Computed values

RuY6Sb2 (10-10) surface in P-62m, No. 189, 21.1-Å-thick slab | r²SCAN+SOC | average DOS within approximately ±0.2 eV of the Fermi level 0.901 states/eV per atom
SrSeO3 (100) surface in Pnma, No. 62, 12.5-Å-thick slab | TM (remark: doubtful: the run may have ended in a false, metastable or unconverged electronic or spin state) | EA 2.85 eV
MoW4Ta5 in P4/mmm, No. 123 | PET-OMAD-S (machine-learned potential) | E_form -0.09 eV per atom
HfV2P in Cmcm | PET-OMat-S (machine-learned potential) | E_form -0.78 eV per atom
LiCsI2 (001) surface in P4/nmm, No. 129, 10.5-Å-thick slab | r²SCAN+rVV10 | computed smallest direct gap 4.626 eV
CuAu5 (100) surface in Cmmm, No. 65, 9.8-Å-thick slab | HSE12s (remark: doubtful: it includes the strain energy of another functional's geometry) | surface energy per unit area 1.03 J m⁻²
Al3Co3Si in R-3m, No. 166 | v2-sregTM | average DOS within approximately ±0.4 eV of the Fermi level 0.435 states/eV per atom | spin polarisation near the Fermi level 13.45 % | largest local spin magnetic moment μ_spin 0.425 μB
RhAl8 in I4/mmm, (100) surface, 4.2 Å film | r²SCAN | surface energy per unit area 1.17 J m⁻²
Ag8TiZr in C2/m, No. 12 | HSE06 | compression modulus 99 GPa
MoTa2 in P4/nmm, No. 129 | SevenNet-l3i5 (machine-learned potential) (remark: without LO-TO splitting) | highest Γ-point phonon frequency 206 1/cm
InZnPd2 in P4/mmm, No. 123, neutral indium vacancy, 32-atom supercell | r²SCAN-L | average DOS within approximately ±0.4 eV of the Fermi level 0.396 states/eV per atom
PtIr (10-11) surface in R-3m, No. 166, 4.7-Å-thick slab | r²SCAN | surface energy per unit area 2.22 J m⁻²
Sr2BaO3 (100) surface in Immm, No. 71, 9.2-Å-thick slab | LDA | EA 1.67 eV
Au2Zn2Al in Cmc21, (010) surface, 13.7 Å film | r²SCAN | average DOS within approximately ±0.2 eV of the Fermi level 0.380 states/eV per atom
Mg2GaAl3O8 in R3m, P substituting for O (next to 3 Al and 1 Mg), 1 in 32 | SevenNet-l3i5 (machine-learned potential) | ΔE_sub 7.57 eV
GdNaSe2 in R-3m, No. 166 | GGA-PBEsol | atomic volume 25.4 A^3/atom
WHfO4 (110) surface in I4_1md, No. 109, 9.6-Å-thick slab | MS-PBEl (remark: doubtful: it includes the strain energy of another functional's geometry) | surface energy per unit area 1.09 J m⁻²
Si3GeC2 in Cmc2_1, No. 36 | PET-MAD-S 1.6 (machine-learned potential) | E_form 0.10 eV per atom
FeCsI2Br in C2/m, No. 12 | GGA-PBEsol | compression modulus 8 GPa
Sn2CdPb2S5 (11-20) surface in R-3m, No. 166, 6.1-Å-thick slab | HSE03 | EA 4.43 eV
Cu7Rh3 (110) surface in C2/m, No. 12, 10.5-Å-thick slab | r²SCAN | mean NN distance 2.512 Å | slab thickness d between the centres of the outermost atoms 9.585 Å | shortest interatomic distance d_min 2.476 Å
Na2LaTcN4 in C2 | HSE06 | strong-absorption onset (α = 10 μm⁻¹) 2.677 eV | spectral reflectance at 589 nm 23.21 % | real part of the complex refractive index at 589 nm 2.859 | extinction coefficient k at 589 nm 0.000 | real part of the complex refractive index at 193 nm 2.376 | extinction coefficient k at 193 nm 1.355
Pd2Y3 (100) surface in P4/mbm, No. 127, 15.4-Å-thick slab | HSE06 | average DOS within approximately ±0.2 eV of the Fermi level 0.786 states/eV per atom
BaPt3As in C2/c, Pd substituting for Pt (9-fold site), 1 in 18 | HSE06 | average DOS within approximately ±0.4 eV of the Fermi level 0.318 states/eV per atom
Sn4Mn4Y3 in Immm, No. 71 | r²SCAN | D_calc 6.394 g/cc | mean NN distance 2.865 Å | cell length a 4.477 Å | lattice parameter b 7.511 Å | c-axis lattice parameter 14.85 Å | avg. distance from Y to its 6 NNs 3.239 Å
Ni3Mo in P6_3/mmc, No. 194, neutral molybdenum vacancy, 24-atom supercell | r²SCAN | average DOS within approximately ±0.4 eV of the Fermi level 0.820 states/eV per atom
Cu3FeHf4 in Pmmm, No. 47, palladium atom occupying a copper lattice site (next to 4 Cu, 2 Fe and 8 Hf), 1 out of 12 | GGA-PBEsol | ΔE_sub -1.04 eV
HgCa2Br6 in C2/m, No. 12 | r²SCAN+D3(BJ) | E_form -1.90 eV per atom
MnCa2I6 in R-3, No. 148, ultrathin sheet, number of layers: 1 | r²SCAN+rVV10 | ionization energy 6.49 eV
HfS2Br2, tellurium atom occupying a sulfur lattice site (site 2 of 2) in a sheet, 1 out of 12 | sX-LDA | computed maximum gap around the Fermi energy 1.954 eV | computed energy of the lowest unoccupied state relative to the highest occupied state 1.954 eV
AuPdSc2 in P4/mmm, No. 123, neutral antisite gold on the scandium sublattice, 32-atom supercell | HISS | average DOS within approximately ±0.4 eV of the Fermi level 0.472 states/eV per atom
Ca4RhAg3 in R-3m | GGA-PBEsol | average DOS within approximately ±0.2 eV of the Fermi level 0.488 states/eV per atom | isotropic shear modulus μ (Hill approximation) 22.39 GPa | VRH Young's modulus 58.30 GPa | elastic constant C11 80.72 GPa | elastic constant C12 36.15 GPa | elastic constant C13 30.44 GPa